First-principles data

## Al₂LiNaSe₄ (I4̄, #82)
TASK results
remark: doubtful
hole effective mass (harmonic mean over directions): 0.803 m_e

## Cd₃MgSe₄ (P4̄3m, #215)
SCAN results
hole effective mass (harmonic mean over directions): 0.318 m_e

## Ga₃AlMg₂O₈ (R3̄m, #166)
LDA results
hole effective mass (harmonic mean over directions): 1.422 m_e

## KCuS (Pnma)
HISS results
remark: doubtful
hole effective mass (harmonic mean over directions): 1.137 m_e

## TiZrO₄ (P2/c, #13)
r²SCAN results
hole effective mass (harmonic mean over directions): 1.502 m_e

## MnLiNaBr₂Cl₂ (Pm, #6)
HLE16 results
remark: doubtful
hole effective mass (harmonic mean over directions): 3.291 m_e

## Cs2KMoBrCl5 (I4mm)
r²SCAN results
remark: doubtful
hole effective mass (harmonic mean over directions): 3.398 m_e

## InMgLiO₃ (Imm2, #44)
MGGAC results
remark: doubtful
hole effective mass (harmonic mean over directions): 1.189 m_e

## Ba₄As₂Se (Fd3̄m, #227)
HLE17 results
remark: doubtful
hole effective mass (harmonic mean over directions): 2.432 m_e

## Cd₂RaP₂ (I4/mmm, #139)
mTASK results
hole effective mass (harmonic mean over directions): 0.282 m_e

## GaInS₂ (P6₃mc, #186)
r2SCAN+D3(BJ) results
hole effective mass (harmonic mean over directions): 0.400 m_e

## GeAs₂Te₄ (R3̄m, #166)
r2SCAN+rVV10 results
remark: doubtful: the gap is so narrow that the bands may be inverted
hole effective mass (harmonic mean over directions): 0.156 m_e